r2SCAN gives TiNiRuRh in Pmmm an ε″ (interband, 3 eV) of 26 and an ε″ (interband, 5 eV) of 7.0.